DFT results

According to PET-OMat-S (machine-learned potential), CrIr6Ti [P4/mmm, #123] has a V/N of 14 Å³ per atom.
According to r²SCAN, CuAlGaS3Br [Cm] (+1.5% shear strain between [001] and [010]) has a mean NN distance of 2.264 Å, a minimum first-shell coordination distance d_min of Al of 2.255 Å and a maximum first-shell Al–neighbour separation r_max of 2.300 Å.
At the rVV10 level, NSbTe [P2_1/c, #14] (remark: without LO-TO splitting) shows an ω_max(Γ) of 2278 cm-1.
According to BLYP, CrMn3Mo2 [R-3m, #166] has an electronic density of states near the Fermi level (within about 0.2 eV) of 1.564 states/eV per atom.
According to GGA-PBEsol, In6S3Sb2Se [Amm2, #38] has an enthalpy of formation of -0.3 eV atom⁻¹.
At the HISS level, NaAgCdSiTe4 [I-4] (remark: without LO-TO splitting) shows an ω_max(Γ) of 373 cm-1.
At the GGA-PBEsol level, Sr3CaO4 [Pm-3m] (-1% uniaxial strain along [001]) shows a calculated electronic band gap of 3.1 eV.
At the SevenNet-l3i5+D3(BJ) (machine-learned potential) level, AlInPSb [Pmm2, #25] ((001) biaxial strain, ε = -3%) shows a V/N of 26 Å³ per atom.
At the PET-OMat-S (machine-learned potential) level, Mg4Pt3AuGa2 [C2] shows a V/N of 18 Å³ per atom.
At the PBEsol+SOC level, Co4NiSc5 [P4/mmm, #123] shows a magnetic moment of 0.1 Bohr magnetons per atom.
At the HSE level, Mg4STe3 [P3m1] shows a CBM effective mass of 0.25 m₀.
According to GAM, RbBaSb [P63/mmc] has a bulk modulus B0 of 17 GPa.
According to r²SCAN, pyrite-type plumbic oxide [Pa-3, #205] (+1.5% [110]/[001] shear strain) has a mean NN distance of 2.184 Å, a minimum first-shell coordination distance d_min of O of 2.178 Å and a maximum first-shell O–neighbour separation r_max of 2.205 Å.
According to SevenNet-l3i5 (machine-learned potential), Al3BaMg [I-4m2, #119] (+2% axial strain in the [100] direction) has a V/N of 25 Å³ per atom.
At the GGA-PBEsol level, Cd2Hg2S3Te [Pm] shows a bulk modulus B0 of 54 GPa.
According to DFT-LDA, Se4Sr [Cmmm, #65] has an electronic density of states near the Fermi level (within about 0.2 eV) of 0.519 states/eV per atom.
According to PET-MAD-S 1.6 (machine-learned potential), InAl6P6As [R3m] has a G_VRH of 42.66 GPa, a VRH Young's modulus of 107.7 GPa, an elastic stiffness c11 of 140.1 GPa, an elastic stiffness c12 of 47.16 GPa, an elastic stiffness c13 of 37.77 GPa and an elastic stiffness c33 of 153.6 GPa.
At the r²SCAN level, CoMnNiTl [F-43m, #216] shows an electronic density of states near the Fermi level (within about 0.2 eV) of 0.379 states/eV per atom, a Fermi velocity averaged over the Fermi surface of 6.257 10⁵ m/s, a spin polarisation of the electronic states near the Fermi level of 0.98 % and a largest atomic spin magnetic moment of 3.812 μ_B.
According to GGA-PBEsol, In6P3AsSb2 [P3m1] has an enthalpy of formation of -0.1 eV atom⁻¹.
At the r2SCAN+D3(BJ) level, Au2K2MgSe4Zn [C222, #21] (remark: doubtful) shows a CBM effective mass of 0.39 m₀.
At the DFT-LDA level, AuGeZn2 [P6_3/mmc, #194] (remark: doubtful: it includes the strain energy of another functional's geometry) shows an enthalpy of formation of 0.1 eV atom⁻¹.
At the PET-MAD-S 1.6 (machine-learned potential) level, As5SbY3Zr3 [Cm, #8] shows an enthalpy of formation of -1.5 eV atom⁻¹.
According to EAM (force field), Mo3Ta5 [Pmm2, #25] has a G_VRH of 81.94 GPa, a VRH Young's modulus of 218.2 GPa, a ν_VRH of 0.332, a vL (polycrystal) of 4.720 km s⁻¹, a transverse sound velocity vt of the polycrystalline aggregate of 2.370 km s⁻¹ and a ΘD (elastic) of 308.0 K.
According to GGA-PBEsol, Cu2SbTe [Amm2, #38] has a lowest Γ-point phonon frequency excluding acoustic modes (imaginary reported as negative) of 86.39 cm-1, a λ of 0.483 and a mean free path of electrons at 300 K of 7.112 nm.